{"compound": "near-interface V_O–H complex for Al-doped HfO2/SiO2 on Si(001)", "system": "0.5 Å into the amorphous SiO2 from interface 2, the first interface of SiO2 with HfO2", "method": "DFT-r2SCAN", "remark": "one site in one model; the passivant doesn't stay bonded at the defect; includes a wider rearrangement of the stack; not checked against measurements", "H binding energy (positive if bound) relative to interstitial H 2.4 Å into amorphous SiO2, Fermi level at the CBM of Si [eV]": -0.75}